Calculations on tetragonal PdNi₂Zr₂ in #127 with DFT (r2SCAN) yield a wavelength at the reflectance minimum of 510 nm and a reflectance at the local minimum of the reflection spectrum of 49 %.
Calculations on ThCr2Si2-type Pd₂LaAs₂ with DFT (r2SCAN) yield a worst-axis ρ0λ of 21.8 ×10⁻¹⁶ Ω m².